Calculated properties

normal-density amorphous SiO₂ generated by bond switching, one Cl2 molecule, at one cell's bottleneck, in a ring of 8 Si and 8 O atoms, centred 2.08 Å from the nearest atom of the undisturbed glass, closest contact Cl to O 2.68 Å, at the transition state by r2SCAN+rVV10 (remark: the glass is a bond-switching model) -> harmonic wavenumber of the guest with the glass held still (highest mode) 540 cm-1, harmonic wavenumber of the guest with the glass held still (2nd highest mode) 260 cm-1, harmonic wavenumber of the guest with the glass held still (3rd highest mode) 240 cm-1, harmonic wavenumber of the guest with the glass held still (4th highest mode) 100 cm-1, harmonic wavenumber of the guest with the glass held still (5th highest mode) 80 cm-1
Si-rich a-SiN:H with 13 at.% H (Si₅₂N₅₆H₁₆ model), one NH3 molecule, guest stationary in the most stable position of one cell, its centre 2.3 Å from the nearest atom of the empty glass, nearest guest–host pair H–H at 1.85 Å by r2SCAN+rVV10 (remark: the glass is a bond-switching model; for the intact gas, which may also react with the glass) -> harmonic wavenumber of the guest with the glass held still (highest mode) 3450 cm-1, harmonic wavenumber of the guest with the glass held still (2nd highest mode) 3390 cm-1, harmonic wavenumber of the guest with the glass held still (3rd highest mode) 3280 cm-1, harmonic wavenumber of the guest with the glass held still (4th highest mode) 1610 cm-1, harmonic wavenumber of the guest with the glass held still (5th highest mode) 1570 cm-1, harmonic wavenumber of the guest with the glass held still (6th highest mode) 1320 cm-1
vitreous Sc₂O₃, one He atom, at one cell's bottleneck, in a ring of 4 Sc and 4 O atoms, centred 1.5 Å from the nearest atom of the undisturbed glass, closest contact He to O 2.04 Å, at the transition state by r2SCAN+rVV10 (remark: a learned potential made the glass) -> harmonic wavenumber of the guest with the glass held still (highest mode) 760 cm-1, harmonic wavenumber of the guest with the glass held still (2nd highest mode) 550 cm-1
vitreous Al₂SiO₅, one Ne atom, at one cell's bottleneck, in a ring of 4 Al, 2 Si and 6 O atoms, centred 1.43 Å from the nearest atom of the undisturbed glass, closest contact Ne to O 2.23 Å, at the transition state by r2SCAN+rVV10 (remark: a learned potential made the glass) -> harmonic wavenumber of the guest with the glass held still (highest mode) 410 cm-1, harmonic wavenumber of the guest with the glass held still (2nd highest mode) 170 cm-1